Computed values

With harmonic transition-state theory on r²SCAN+rVV10//rev-vdW-DF2, we obtain for N–Si bond scission of SiN* to N* + Si* over Rh(111) (remark: the same calculation in rev-vdW-DF2 missed its lab check on barriers; the slab's lower magnetic state isn't used) a log10(kf/s⁻¹) at 200 °C of 9.0, a log10(kf/s⁻¹) at 300 °C of 9.6, a log10(kf/s⁻¹) at 400 °C of 10.1 and a log10 of the reverse rate coefficient in s⁻¹ per surface site at 300 °C, for unit coverages of the reacting species of 4.3.

With rev-vdW-DF2, we obtain for Al(CH3)Cl2_ads on nickel (111) (remark: this method missed its lab check; a bond is so stretched that an adsorbate may be little more than its pieces; some starts fell apart, so it may be short-lived) an adsorbate binding energy (negative = attractive) of -1.80 eV and an E_form using solid Al and CH4, HCl and H2 gases as references of -3.33 eV.

Calculations on an In atom (bonded to 5 O at 2.04 to 2.25 Å) in amorphous phase of In-Ga-Zn-O with 1:1:2 cation stoichiometry (pristine structure from quench run 5) with r2SCAN meta-GGA (remark: such values missed their lab check, which had only other elements; a learned potential made the glass) yield a ¹¹⁵In quadrupole coupling C_Q (eQV_zz/h) of -251 MHz and an electric field gradient asymmetry parameter of 0.41.

Calculations on interstitial Mg in HfO2 (Pca21) with r2SCAN meta-GGA (remark: a lower state may be missing) yield a number of singly occupied orbitals in the +2 charge state of 0.0, a number of singly occupied orbitals in the +1 charge state of 1 and a number of singly occupied orbitals in the 0 charge state of 0.0.

With HSE06 hybrid DFT, we obtain for Zr on W's site beside O on Se's site in free-standing monolayer 2H-WSe2 (remark: not checked against measurements) an E_bind (neutral defects, energy released on pairing) of 0.52 eV.

With PBEsol on HSE06 geometries, we obtain for the oxygen–vacancy complex (O_N–V_N) in β-N4Si3 (P6_3/m) (charge +1, spin 1/2, on the N site with 3 Si at a mean 1.73 Å and the N site with 3 Si at a mean 1.74 Å, about Cs symmetry, nucleus: Si with 3 N at 1.72 to 1.75 Å, 2.71 Å from the atom with the most spin) (remark: this charge is never the stable one; the isotropic part lacks core polarization) a ²⁹Si isotropic hyperfine coupling constant of -238 MHz and an anisotropic ²⁹Si hyperfine constant b (A∥ = a + 2b) of -16.9 MHz.

Calculations on ruthenium at an interstitial site (Ru_i) in alpha-Al2O3 (charge -2, atom: Al with 4 O at 1.78 to 2.32 Å and 1 Ru at 2.18 Å, 2.2 Å from the defect) with r²SCAN ΔSCF (remark: such values missed their lab check, which had only other elements) yield a ΔEB(Al 2p) relative to the perfect crystal of -2.50 eV, an initial-state Al 2p binding-energy shift with respect to the pristine crystal of -1.97 eV and a ΔEB(Al 2p) due to final-state effects (vs. the pristine host) of -0.53 eV.

With LAK + Landauer transport, we obtain for the Al-terminated θ-CuAl2(110) / 4 atomic planes of bcc Ta(110) / Al-terminated θ-CuAl2(110) junction (stacking sequence from the bottom, 4:10:4 surface-cell match, coherency strain at most 1.8%, relative azimuthal rotation of close-packed rows between neighbours 3° then 3°) (remark: the same calculation in r2SCAN missed its lab check on sharp joins of pure metals; an idealized interface; a layer is distorted or partly rebuilt; may not be converged; a lower structure may exist) an area-normalized resistance of 2.23 fΩ m², a mean reflection coefficient for electrons of 66.2 % and a Landauer conductance divided by cross-sectional area of 0.2975 ×10¹⁵ S/m².

With RPBE, we obtain for Si2W (I4/mmm) (C11b crystal, compressed along [110], cell otherwise free to relax) (remark: not checked against measurements; in r2SCAN an instability sets in before the peak) an ideal compressive strength σc (first local maximum in true stress) of 88.7 GPa and an engineering compressive strain at the ideal compressive strength of 17.2 %.

With r²SCAN on r²SCAN+rVV10 geometries, we obtain for a surface Ta atom (bonded to 6 N; 2.9 Å below the surface's top heavy atom; one of 12 alike) of bare θ-TaN(0001), ending in Ta a Bader charge on Ta in the ground state of 1.64 e and a final-state Bader charge of Ta, including the core-hole charge of 1.11 e.

Calculations on Li on Zn's site next to N on O's site in InGaZnO4 (P2/m) (Ga and Zn ordered in rows, charge +3, C1 symmetry) with RPBE at r²SCAN's lattice (remark: further local modes may be missing) yield a smallest bond length r(N–O) at the defect centre of 1.337 Å and a ⟨d(Li–O)⟩ over 2 O neighbors of the defect Li of 1.800 Å.

With HSE06 hybrid DFT, we obtain for wurtzite Al0.75Sc0.25N with Ca on 8.33% of the cation sites and Hf on 8.33% of the cation sites (stress-free, one quasi-random Al28Sc12Hf4Ca4N48 cell) (remark: not checked against measurements) a unit-cell parameter a of 3.335 Å and a cell parameter c of 5.022 Å.